Calculated properties

formula  system  theory  remark  C 1s binding energy (referenced to the vacuum level of the adsorbate-free surface, calibrated to one measured line) [eV]
bare non-crystalline Al$_2$O$_3$  C atom (bonded to 2 H, O and C) of intact adsorbed EtOH, adsorbate coverage of 0.90 per nm²  PBEsol ΔSCF on r2SCAN+rVV10 geometries  one small patch, and a learned potential made the glass; at best metastable, as a reacted form is lower  293.15
bare monoclinic HfO2(001)  C atom (bonded to 3 H and C; 1.9 Å above the adsorbate-free surface's top heavy atom) of intact adsorbed AlEt3, coverage 0.95 per nm²  PBEsol ΔSCF on r2SCAN+rVV10 geometries  its lab check passed, but had no case like this; the surface is metastable, as it has a lower form; at best metastable, as a reacted form is lower  290.28